Simulation summary

Within r²SCAN, amorphous Fe76B12Co12 (remark: a learned potential made the glass) is found to have a specific mass of 7.59 g/cm³.
amorphous Zn69Hf26Si5 oxide was studied in r²SCAN+rVV10 (remark: a learned potential made the glass), where its specific mass equals 6.62 g/cm³.
Within a learned potential, amorphous Al42Sr42Si16 oxide is found to have a specific mass of 3.529 g/cm³, an atom density of 67.548 atoms/nm³ and an average cation CN of 5.207.
glassy Lu-doped Ta2O5 (7 cation % Lu) was studied in r²SCAN+rVV10 (remark: a learned potential made the glass), where its specific mass equals 7.65 g/cm³.
glassy Si-Y-O (cation ratio Si:Y = 69:31) was studied in r²SCAN+rVV10 (remark: a learned potential made the glass), where its gravimetric density equals 3.194 g/cm³, its tensile modulus equals 77.811 GPa, its mean coordination of the cations equals 4.692, its average nearest-neighbor bond length equals 1.901 Å and its ΔE_form equals -3.228 eV per atom.
Within r²SCAN+rVV10, glassy Ta-Ti-Ge-Hf-O (cation ratio Ta:Ti:Ge:Hf = 67:13:12:8) (remark: a learned potential made the glass) is found to have a specific mass of 7.01 g/cm³.
amorphous Sb17Ga7Se76 was studied in r²SCAN+rVV10 (remark: a learned potential made the glass), where its specific mass equals 4.78 g/cm³.
glassy Nb-La-Hf-O (cation ratio Nb:La:Hf = 50:35:15) was studied in r²SCAN+rVV10 (remark: a learned potential made the glass), where its specific mass equals 5.93 g/cm³.